Calculated properties

K3Sr2SbO6 in C2/m, #12, (001)-oriented surface by r2SCAN meta-GGA => surface energy γ 0.63 J/m²
LiSrIn4 in Immm, #71, (112)-oriented surface by r2SCAN meta-GGA => surface energy γ 0.66 J/m²
NaLiZnS2 in P3m1, #156, (10-12)-oriented surface by r2SCAN+rVV10 => surface energy γ 0.57 J/m²
TiW7 in P4/mmm, (201) surface by r2SCAN+rVV10 => surface energy γ 4.07 J/m²
Ti2NbBi in P4_2/mmc, #131, (212)-oriented surface by r2SCAN meta-GGA => surface energy γ 1.49 J/m²
Hf3ZrN in Cm, #8, (111)-oriented surface by r2SCAN meta-GGA => surface energy γ 2.13 J/m²
Ga4SnSb2Te in I-4, #82, (102)-oriented surface by r2SCAN+rVV10 => surface energy γ 0.66 J/m²
ThFe4Al8 in I4/mmm, #139, (111)-oriented surface by r2SCAN meta-GGA => surface energy γ 1.76 J/m²
SrIr4B4 in P4_2/n, #86, (310)-oriented surface by r2SCAN meta-GGA => surface energy γ 1.67 J/m²
CdSiBi2 in I-42d, #122, (001)-oriented surface by r2SCAN+rVV10 => surface energy γ 0.61 J/m²
full-Heusler Co2MnAl, (110)-oriented surface by r2SCAN meta-GGA => surface energy γ 2.36 J/m²
Mg2Ag in I4/mmm, #139, (110)-oriented surface by r2SCAN meta-GGA => surface energy γ 0.86 J/m²
HfZr3C2 in P-3m1, #164, (10-12)-oriented surface by r2SCAN meta-GGA => surface energy γ 1.75 J/m²
AsTeSe3 in P2_1/m, #11, (010)-oriented surface by r2SCAN+rVV10 (remark: perhaps lowered by a distortion) => surface energy γ 0.14 J/m²
K5AsS4Br2 in Amm2, #38, (120)-oriented surface by r2SCAN+rVV10 => surface energy γ 0.30 J/m²
CuAu-ordered Ga2SbAs, (100)-oriented surface by r2SCAN+rVV10 => surface energy γ 0.72 J/m²
Hf3SnO8 in P-1, #2, (001)-oriented surface by r2SCAN meta-GGA => surface energy γ 1.47 J/m²
MgHgSn2As4 in I-4, #82, (101)-oriented surface by r2SCAN+rVV10 => surface energy γ 0.73 J/m²
Nb5Ir in Cmmm, (133) surface by r2SCAN meta-GGA => surface energy γ 2.73 J/m²
Li2InAlTe4 in I-4, #82, (110)-oriented surface by r2SCAN meta-GGA => surface energy γ 0.37 J/m²
RuO2 in P42/mnm, (101) surface by r2SCAN meta-GGA => surface energy γ 1.60 J/m²
Sr5Si7 in P-62m, (11-21) surface by r2SCAN+rVV10 => surface energy γ 0.74 J/m²
AgZn2InS4 in I-4, (110) surface by r2SCAN meta-GGA => surface energy γ 0.80 J/m²
CdSnAsP in I2_12_12_1, #24, (013)-oriented surface by r2SCAN meta-GGA => surface energy γ 0.64 J/m²
Sc3Cu2Ga in P-3m1, (12-34) surface by r2SCAN meta-GGA => surface energy γ 1.52 J/m²
KSrCu2Te4 in I4mm, #107, (102)-oriented surface by r2SCAN+rVV10 => surface energy γ 0.47 J/m²
ScInS3 in Cmc2_1, #36, (010)-oriented surface by r2SCAN meta-GGA => surface energy γ 0.04 J/m²
Li2AgIn in F-43m, #216, (100)-oriented surface by r2SCAN meta-GGA => surface energy γ 0.84 J/m²
Na2Sr2Cd15 in R-3m, #166, (10-11)-oriented surface by r2SCAN meta-GGA => surface energy γ 0.58 J/m²
ZrFeCo in Imma, #74, (101)-oriented surface by r2SCAN meta-GGA => surface energy γ 2.40 J/m²
Sr2Al6O11 in Pnnm, #58, (011)-oriented surface by r2SCAN+rVV10 (remark: may be polar) => surface energy γ 2.01 J/m²
Ti8ON7 in Fm-3m, #225, (100)-oriented surface by r2SCAN meta-GGA => surface energy γ 1.53 J/m²